DFT results

An O atom (neighbours In at 2.11 Å (which has 5 O), In at 2.19 Å (6 O), In at 2.31 Å (6 O), In at 2.37 Å (4 O); 3.1 Å from the defect) at an O vacancy (charge +1; the missing O was bonded to 4 In; nearest metals In at 2.0 Å, In at 2.3 Å, In at 2.4 Å, In at 2.8 Å and In at 4.0 Å) in amorphous In2O3 was studied in r2SCAN (remark: a learned potential made the glass; it may ionize in a larger cell; this form is never the stable one in HSE06), where its net s spin on the atom (in its PAW sphere) equals 0.008 electrons and its net p spin on the atom (in its PAW sphere) equals 0.078 electrons. An In atom (neighbours O at 2.13, 2.17, 2.20, 2.20, 2.26 and 2.27 Å; nearest metal Zn at 3.18 Å; 4.9 Å from the defect) at an O vacancy holding one H (charge 0; as H on metal; the missing O was bonded to 3 In; nearest metals In at 2.0 Å, In at 2.2 Å, In at 2.4 Å, Zn at 3.4 Å and Zn at 3.5 Å) in amorphous oxide with a metal composition of In:Ga:Zn = 3:1:2 was studied in HSE06 on r2SCAN geometries (remark: a learned potential made the glass; it may ionize in a larger cell; this form is never the stable one in HSE06), where its net s spin on the atom (in its PAW sphere) equals 0.003 electrons, its net p spin on the atom (in its PAW sphere) equals 0.000 electrons and its net d spin on the atom (in its PAW sphere) equals 0.000 electrons. Within HSE06 on r2SCAN geometries, an H atom (neighbours Ga at 1.55 Å (which has 3 O); nearest O at 2.81 and 2.82 Å) at an O vacancy holding two H (charge +1; as two H on metals; the missing O was bonded to 1 In and 2 Ga; nearest metals Ga at 1.8 Å, In at 2.4 Å, In at 3.1 Å, Ga at 3.3 Å and Ga at 3.4 Å) in amorphous oxide of In and Ga in the atomic ratio 1:2 (remark: a learned potential made the glass; this form is never the stable one in HSE06) is found to have a net s spin on the atom (in its PAW sphere) of 0.005 electrons. Within LAK on r2SCAN geometries, a Zn atom (neighbours O at 1.94, 1.95 and 2.01 Å; nearest metal Ga at 2.90 Å; 1.91 Å from the defect) at an O vacancy (charge +1; the missing O was bonded to 2 Ga and 2 Zn; nearest metals Ga at 1.6 Å, Zn at 1.9 Å, Zn at 2.4 Å, Ga at 2.4 Å and Zn at 3.5 Å) in amorphous InGaZnO4 (remark: a learned potential made the glass; this form is never the stable one in HSE06) is found to have a net s spin on the atom (in its PAW sphere) of 0.046 electrons, a net p spin on the atom (in its PAW sphere) of 0.049 electrons and a net d spin on the atom (in its PAW sphere) of 0.008 electrons. Within LAK on r2SCAN geometries, a Ga atom (neighbours O at 1.86, 1.88 and 1.91 Å; nearest metal Zn at 2.81 Å; 1.92 Å from the defect) with the most spin in its sphere at an O vacancy (charge +1; the missing O was bonded to 2 Ga and 1 Zn; nearest metals Ga at 1.9 Å, Zn at 2.3 Å, Ga at 2.4 Å, Ga at 2.9 Å and Ga at 3.3 Å) in amorphous oxide of Ga and Zn in the atomic ratio 2:1 (remark: a learned potential made the glass; this form is never the stable one in HSE06) is found to have a net s spin on the atom (in its PAW sphere) of 0.136 electrons, a net p spin on the atom (in its PAW sphere) of 0.109 electrons and a net d spin on the atom (in its PAW sphere) of 0.004 electrons. Within LAK on r2SCAN geometries, a Ga atom (neighbours O at 1.89, 1.89, 1.90, 1.95 and 2.14 Å; nearest metal Ga at 2.87 Å; 4.27 Å from the defect) at an O vacancy holding one H (charge 0; as H on metal; the missing O was bonded to 3 Ga; nearest metals Ga at 1.6 Å, Ga at 1.8 Å, Ga at 2.0 Å, Ga at 3.2 Å and Ga at 3.4 Å) in amorphous Ga2O3 (remark: a learned potential made the glass; this form is never the stable one in HSE06) is found to have a net s spin on the atom (in its PAW sphere) of 0.004 electrons, a net p spin on the atom (in its PAW sphere) of 0.004 electrons and a net d spin on the atom (in its PAW sphere) of 0.001 electrons. A Ga atom (neighbours O at 1.90, 1.91, 1.94 and 1.95 Å; nearest metal Ga at 2.66 Å; 2.36 Å from the defect) at an O vacancy (charge +1; the missing O was bonded to 3 Ga; nearest metals Ga at 1.9 Å, Ga at 2.1 Å, Ga at 2.4 Å, Ga at 2.4 Å and Ga at 3.2 Å) in amorphous oxide of Ga and Zn in the atomic ratio 5:1 was studied in r2SCAN (remark: a learned potential made the glass; this form is never the stable one in HSE06), where its net s spin on the atom (in its PAW sphere) equals 0.050 electrons, its net p spin on the atom (in its PAW sphere) equals 0.059 electrons and its net d spin on the atom (in its PAW sphere) equals 0.018 electrons. An In atom (neighbours O at 2.13, 2.20, 2.21, 2.23, 2.23 and 2.25 Å; nearest metal Zn at 3.08 Å; 4.31 Å from the defect) at interstitial H (charge 0; as H on metal; nearest metals Zn at 1.7 Å, In at 2.5 Å, Ga at 2.6 Å, In at 2.7 Å and In at 2.7 Å) in amorphous In-Ga-Zn oxide (In:Ga:Zn = 2:1:1) was studied in HSE06 on r2SCAN geometries (remark: a learned potential made the glass; this form is never the stable one in HSE06), where its net s spin on the atom (in its PAW sphere) equals -0.002 electrons, its net p spin on the atom (in its PAW sphere) equals 0.000 electrons and its net d spin on the atom (in its PAW sphere) equals 0.001 electrons. A Ga atom (neighbours O at 1.80, 1.84 and 1.86 Å; nearest metal Zn at 2.84 Å; 2.02 Å from the defect) with the most spin in its sphere at an O vacancy (charge +1; the missing O was bonded to 2 Ga and 2 Zn; nearest metals Zn at 1.9 Å, Ga at 2.0 Å, Ga at 2.5 Å, Zn at 2.6 Å and Zn at 3.1 Å) in amorphous Ga-Zn oxide (Ga:Zn = 1:1) was studied in LAK on r2SCAN geometries (remark: a learned potential made the glass; this form is never the stable one in HSE06), where its net s spin on the atom (in its PAW sphere) equals 0.042 electrons, its net p spin on the atom (in its PAW sphere) equals 0.067 electrons and its net d spin on the atom (in its PAW sphere) equals 0.016 electrons. A Zn atom (neighbours O at 1.94, 1.97, 1.98 and 2.07 Å; nearest metal Ga at 2.94 Å; 4.92 Å from the defect) at an O vacancy (charge +1; the missing O was bonded to 1 In and 2 Ga; nearest metals Ga at 1.8 Å, Ga at 1.8 Å, In at 2.5 Å, Ga at 3.0 Å and Zn at 3.2 Å) in amorphous In-Ga-Zn oxide (In:Ga:Zn = 1:3:2) was studied in HSE06 on r2SCAN geometries (remark: a learned potential made the glass; this form is never the stable one in HSE06), where its net s spin on the atom (in its PAW sphere) equals 0.003 electrons, its net p spin on the atom (in its PAW sphere) equals 0.003 electrons and its net d spin on the atom (in its PAW sphere) equals 0.001 electrons. A Zn atom (neighbours O at 1.97, 1.98, 1.99 and 2.01 Å; nearest metal Ga at 2.83 Å; 5.25 Å from the defect) at an O vacancy holding one H (charge 0; as H on metal; the missing O was bonded to 4 Zn; nearest metals Zn at 1.5 Å, Zn at 2.3 Å, Zn at 2.9 Å, Zn at 3.1 Å and Zn at 3.2 Å) in amorphous oxide with a metal composition of In:Ga:Zn = 1:1:4 was studied in r2SCAN (remark: a learned potential made the glass; it may ionize in a larger cell; this form is never the stable one in HSE06), where its net s spin on the atom (in its PAW sphere) equals 0.006 electrons, its net p spin on the atom (in its PAW sphere) equals 0.004 electrons and its net d spin on the atom (in its PAW sphere) equals 0.000 electrons. Within LAK on r2SCAN geometries, an O atom (neighbours Zn at 1.90 Å (which has 4 O), Zn at 1.94 Å (4 O), Zn at 2.06 Å (4 O), In at 2.28 Å (4 O); 3.19 Å from the defect) at an O vacancy holding one H (charge 0; as H on metal; the missing O was bonded to 1 In and 2 Zn; nearest metals In at 1.6 Å, Zn at 2.2 Å, Zn at 2.4 Å, Zn at 3.1 Å and Ga at 3.4 Å) in amorphous In-Ga-Zn oxide (In:Ga:Zn = 1:1:2) (remark: a learned potential made the glass; it may ionize in a larger cell; this form is never the stable one in HSE06) is found to have a net s spin on the atom (in its PAW sphere) of 0.007 electrons and a net p spin on the atom (in its PAW sphere) of 0.078 electrons. Within HSE06 on r2SCAN geometries, an O atom (neighbours Ga at 1.87 Å (which has 4 O), Ga at 1.87 Å (4 O), Ga at 2.00 Å (4 O); 4.96 Å from the defect) at an O vacancy holding one H (charge 0; as H on metal; the missing O was bonded to 1 In, 2 Ga and 1 Zn; nearest metals Ga at 1.8 Å, Zn at 2.1 Å, In at 2.3 Å, Ga at 2.5 Å and Ga at 3.5 Å) in amorphous oxide with a metal composition of In:Ga:Zn = 1:4:1 (remark: a learned potential made the glass; it may ionize in a larger cell; this form is never the stable one in HSE06) is found to have a net s spin on the atom (in its PAW sphere) of 0.015 electrons and a net p spin on the atom (in its PAW sphere) of 0.033 electrons. Within r2SCAN, an H atom (neighbours Zn at 1.85 Å (which has 4 O), Zn at 1.98 Å (4 O), In at 2.35 Å (5 O); nearest O at 2.22 and 2.36 Å) with the most spin in its sphere at interstitial H (charge 0; as H on metal; nearest metals Zn at 1.8 Å, Zn at 2.0 Å, In at 2.3 Å, In at 3.0 Å and Zn at 3.1 Å) in amorphous oxide of In and Zn in the atomic ratio 1:3 (remark: a learned potential made the glass; the structure isn't a minimum in HSE06; this form is never the stable one in HSE06) is found to have a net s spin on the atom (in its PAW sphere) of 0.220 electrons. Within LAK on r2SCAN geometries, an O atom (neighbours Ga at 1.94 Å (which has 5 O), Zn at 1.95 Å (3 O), Zn at 2.05 Å (5 O), In at 2.23 Å (6 O); 3.09 Å from the defect) at an O vacancy (charge +1; the missing O was bonded to 1 Ga and 3 Zn; nearest metals Zn at 1.8 Å, Zn at 2.1 Å, Zn at 2.3 Å, Ga at 2.7 Å and Zn at 2.9 Å) in amorphous oxide with a metal composition of In:Ga:Zn = 1:3:6 (remark: a learned potential made the glass; this form is never the stable one in HSE06) is found to have a net s spin on the atom (in its PAW sphere) of 0.004 electrons and a net p spin on the atom (in its PAW sphere) of 0.048 electrons. Within HSE06 on r2SCAN geometries, an In atom (neighbours O at 2.10, 2.15, 2.16, 2.26 and 2.50 Å; H at 2.10 Å; nearest metal Zn at 3.22 Å; 2.1 Å from the defect) at an O vacancy holding two H (charge +1; as two H on metals; the missing O was bonded to 4 In and 1 Zn; nearest metals Zn at 1.9 Å, In at 2.4 Å, In at 2.6 Å, In at 2.8 Å and In at 2.8 Å) in amorphous oxide of In and Zn in the atomic ratio 5:1 (remark: a learned potential made the glass; the structure isn't a minimum in HSE06; this form is never the stable one in HSE06) is found to have a net s spin on the atom (in its PAW sphere) of -0.006 electrons, a net p spin on the atom (in its PAW sphere) of 0.005 electrons and a net d spin on the atom (in its PAW sphere) of 0.014 electrons.